Calculated properties

| Crystal | Symmetry | System | Functional | Remark | Result |
|---|---|---|---|---|---|
| amorphous TiO2 with 4.1 OH per nm² | - | reaction O-[C3H9Si]* + Ti(NMe2)4 → O-Ti(NMe2)3* + [C3H9Si]NMe2 (Ti(NMe2)4 = tetrakis(dimethylamido)titanium) at a full inhibitor layer of (dimethylamino)trimethylsilane (bound by SiMe3(NMe2) + H* → SiC3H9* + C2H7N; 3.4 per nm²), 1.46 nm² cell, gas at 10 Pa | transition-state theory on r²SCAN+rVV10 | not checked against measurements; an unconfirmed saddle; one patch of a glass that a learned potential made; the separated products may be too high; with estimated vibrations | lg(r_net / s⁻¹) per site, competing pathways excluded, T = 150 °C -27.5; lg(r_net / s⁻¹) per site, competing pathways excluded, T = 250 °C -23.7; lg(r_net / s⁻¹) per site, competing pathways excluded, T = 350 °C -21.0 |
| B at the Cu(111)/bcc Ta(110) coincidence interface | - | one solute atom per 0.78 nm², matched at 14:10 surface cells, rotated by 10.2°, Ta strained by 3.1% and -2.7% | DFT-r2SCAN | not checked against measurements; an idealized interface, with no sites tried inside the Ta; the conductor would break within itself first | bulk-to-free-surface segregation energy of an interstitial solute in copper, onto the Cu fracture surface (negative ⇒ segregation favoured) -0.34 eV |
| Nb | Im-3m | - | RPBE on rescaled r²SCAN geometries | not checked against measurements | bulk Sharvin conductance per unit area in the [10-1] direction at 300 K 1.83 ×10¹⁵ S/m² |
| interstitial H in amorphous In-Ga oxide (In:Ga = 1:1) | - | mean over sites | HSE06 (relaxed in HSE06) + transition-state theory with r²SCAN prefactors | a learned potential made the glass; not checked against measurements | log10(rate/s⁻¹) at T = 100 °C, Grotthuss-type proton hop from O to O with the lowest barrier, charge +1 4.4; log10(rate/s⁻¹) at T = 250 °C, Grotthuss-type proton hop from O to O with the lowest barrier, charge +1 6.8; log10(rate/s⁻¹) at T = 400 °C, Grotthuss-type proton hop from O to O with the lowest barrier, charge +1 8.0 |
| RhH(PF3)4* + H* → Rh(PF3)4* + H2* on RhAl(110) (Al/Rh termination) | - | - | rev-vdW-DF2 | this method puts whole depositions too far uphill | Δ_rE for separately adsorbed species -0.96 eV |
| a free-standing (-111) film of 6 cation layers cut from monoclinic (P21/c) HfO2 | - | bare, doped with 1 Ti for Hf per 44 Å² cell, dopants in the second cation layer | r²SCAN on r²SCAN+rVV10 geometries | not checked against measurements | E_sol (from rutile TiO2, releasing m-HfO2) 0.339 eV per Ti; ΔE_vac(doped) − ΔE_vac(undoped) with ΔE_vac taken as dopant-side face minus far face 0.04 eV |
| an isolated pair of neutral Li and Br atoms | - | lowest electronic state found, relative to the separate atoms | scalar-relativistic r²SCAN | not checked against measurements | V(r = 0.35 Å) 637.9 eV; V(r = 0.4 Å) 470.3 eV; V(r = 0.45 Å) 350.6 eV; V(r = 0.5 Å) 262.5 eV; V(r = 0.6 Å) 150.8 eV; V(r = 0.7 Å) 91.27 eV |
| Ir(111) surface under thermal ALD of Ir with IrH(PF3)4, O3 and H2 supplied in turn | - | doses: 10 Pa for 2 s then 100 Pa for 10 s then 100 Pa for 10 s, with 5 s purges | a mean-field microkinetic model on optB88-vdW//rev-vdW-DF2 (worse than guessing on published processes) | this model missed its lab check; saturation is unsure, as dense layers rebuild the surface; self-limited growth; growth that counts as self-limited may still rise with the dose | net per-cycle Ir growth at 300 °C 0.23 atoms/nm² |
| c-In2O3 | - | (V_In–H_i) defect complex, charge -1, spin 1/2, on the In site with 6 O at a mean 2.19 Å, about C1 symmetry, nucleus: In with 6 O at 2.06 to 2.29 Å, 2.29 Å from the atom with the most spin | PBEsol on HSE06 geometries | this charge is never the stable one | N↑ − N↓ in the atom's Voronoi cell -0.005 electrons |
| C54 TiSi2(001) under a thin melt-quenched SiO2 layer deposited with about 4 extra O atoms per nm² | - | layer of 42 atoms per nm², mean of 2 samples, 157 Å² surface cell, with a the shortest axis and c the longest | DFT-r2SCAN | not checked against measurements; a learned potential made the layer; the bare face reconstructs in this cell | k∥-conserving fraction of electron reflection 0.27; share of reflected electrons that change band 0.55 |
| Ce-doped monoclinic HfO2 (P21/c) with 6.25% of cation sites substituted | - | stress-free, one quasi-random Hf30Ce2O64 cell | DFT-HSE06 | not checked against measurements | shortest lattice parameter of the pseudocubic cell 5.156 Å; b_pc (a_pc ≤ b_pc ≤ c_pc) 5.191 Å; longest edge of the pseudocubic cell 5.331 Å |
| TiSi2 | Cmcm | H migration by the interstitial mechanism, at the highest saddle for diffusion within the (010) plane, H next to 1 Ti and 3 Si | DFT-r2SCAN | - | lower vibrational energy ħω of H perpendicular to the migration path (host atoms fixed) 87 meV; energy ħω of the higher of the two H modes transverse to the diffusion path (frozen lattice) 192 meV |
| gas-phase reaction HfCl(OH)3 → Hf(OH)3 + Cl | - | - | a collision-limit estimate on PBE0-D3(BJ) | not checked against measurements | log10 of an upper bound on the high-pressure rate constant in s⁻¹ at 200 °C -39.8; log10 of an upper bound on the high-pressure rate constant in s⁻¹ at 300 °C -30.0; log10 of an upper bound on the high-pressure rate constant in s⁻¹ at 400 °C -23.2 |
| gas-phase dissociation AlMe3(NH3) → AlMe3 + NH3 | - | - | ωB97M-V//ωB97X-D3(BJ) | not checked against measurements | energy required to break the bond at T = 0 K 0.97 eV |
| CoAl | Pm-3m | interstitial Cl, most stable site, Cl next to 4 Co and 2 Al | DFT-r2SCAN | run without spin, though r2SCAN would give the crystal moments | d_min(Cl-Co) 1.98 Å; d_min(Cl-Al) 2.06 Å; separation of the chlorine atom from the closest ideal Cl-neighboring aluminum lattice site 1.56 Å |
| step c-[CH2CH2CH2CHCHCH](ad) → chd(ad) + H(ad) on the (111) facet of Cu | - | chd: 1,3-cyclohexadiene | RPBE//rev-vdW-DF2 | not checked against measurements | Δ_rE for separately adsorbed species 0.24 eV |
| gas-phase electron-impact dissociative ionization SeO2Cl2 + e⁻ → Cl⁺ + SeO2Cl + 2e⁻ | - | - | B2GP-PLYP-D3(BJ)//ωB97X-D3(BJ) | not checked against measurements | thermochemical threshold at 0 K 14.83 eV |
| gaseous PO2Cl | - | name: chlorodioxophosphorus | PBE0-D3(BJ)//ωB97X-D3(BJ) | not checked against measurements | first vertical ionization energy 12.15 eV; adiabatic IE 11.91 eV; EA_vert 0.66 eV; adiabatic electron affinity 2.21 eV; anion vertical detachment energy 3.54 eV |
| cubic zinc-blende Al0.75Sc0.25N with 8.33% of the cations substituted by La | - | stress-free, one quasi-random Al32Sc12La4N48 cell | r²SCAN+rVV10 | - | average effective coordination number of N 3.6; mean bond length around N 1.955 Å |
| amorphous phase of InGaZnO4 (270 K/ps quench) | - | In atom (with a share of the trapped electrons; neighbours O at 2.09, 2.10 and 2.15 Å; nearest metal In at 2.68 Å; 1.49 Å from the defect) at an O vacancy (charge 0; the missing O was bonded to 3 In and 1 Ga; nearest metals In at 1.5 Å, In at 2.1 Å, In at 2.4 Å, Ga at 2.8 Å and In at 3.7 Å) | LAK ΔSCF on r²SCAN geometries | not checked against measurements; a learned potential made the glass | In 3d binding energy relative to the average for indium in the defect-free film 0.21 eV |
| monocation [Cu(C7H6N2)(OH)(H2O)4]⁺ in water solution | - | octahedral, doublet, ligand bound by 1 ring N, protonated at ring N; ligand, in any protonation state: benzimidazole | ωB97M-V/SMD//B3LYP-D4 with no outer waters | - | highest occupied orbital eigenvalue ε_H -9.004 eV; LUMO energy (may be a diffuse state) -0.269 eV; solvation energy from a continuum solvent model -306.2 kJ/mol; dipole moment (origin at the center of mass) 4.76 D |
| cuprite Cu2O | - | boron at the copper position | DFT-r2SCAN | - | boron Bader net charge at a total defect charge of +2 1.69 e; boron Bader net charge at a total defect charge of +1 1.48 e; boron Bader net charge at a total defect charge of 0 1.41 e |
| Ru | P63/mmc | under a constant hydrostatic pressure of 4 GPa, in shear on (0001) along [1-100], other stresses relaxed, stress and strain counted from the hydrostatic state | DFT-r2SCAN | - | volumetric strain at a shear strain of 1.4% 0.0 %; volumetric strain at a shear strain of 3.5% 0.1 %; volumetric strain at a shear strain of 7% 0.3 %; volumetric strain at a shear strain of 10.5% 0.6 %; volumetric strain at a shear strain of 12.2% 0.8 %; volumetric strain at a shear strain of 14% 1.0 % |
| disordered RuO2/Ru(0001) with 3.8 OH nm⁻², a stand-in for ruthenium's native oxide | - | tricarbonyl(trimethylenemethane)ruthenium adsorbed on a full inhibitor layer of (dimethylamino)trimethylsilane (bound by SiMe3(NMe2) + H* → SiC3H9* + C2H7N; 2.5 per nm²), 1.57 nm² cell | transition-state theory on r²SCAN+rVV10 | not checked against measurements; one patch of a glass that a learned potential made; with estimated vibrations | lg(k_des/s⁻¹), molecular desorption, T = 150 °C 12.4 |